First-principles data

HSE06 ΔSCF on r²SCAN geometries gives a Zn atom (neighbours O at 1.92, 1.95, 2.05 and 2.12 Å; nearest metal Zn at 2.80 Å; 2.23 Å from the defect) at interstitial H (charge +1; as a hydroxyl; nearest metals Zn at 2.2 Å, In at 2.5 Å, Zn at 2.5 Å, In at 2.5 Å and In at 2.6 Å) in a-InGaZnO (In:Ga:Zn = 5:1:6) (remark: not checked against measurements; a learned potential made the glass; without the cell's charged background, about 0.2 eV higher per unit of positive charge) a Zn 2p BE shift vs. mean Zn BE of the defect-free film of 0.42 eV. HSE06 on r²SCAN geometries gives an O atom (of a hydroxyl; neighbours Zn at 1.94 Å (which has 4 O), Zn at 2.02 Å (4 O), Zn at 2.12 Å (4 O); H at 0.975 Å; 0.97 Å from the defect) at an O vacancy holding two H (charge +2; as one H on metal and a hydroxyl; the missing O was bonded to 1 Ga and 3 Zn; nearest metals Ga at 1.7 Å, Zn at 2.1 Å, Zn at 2.1 Å, Zn at 2.3 Å and Zn at 3.4 Å) in amorphous GaZnO_x (Ga/Zn = 1/5) (remark: such values missed their lab check; a learned potential made the glass) a nuclear quadrupole coupling constant C_Q of ¹⁷O of -6.11 MHz and an electric-field-gradient (EFG) asymmetry η of 0.43.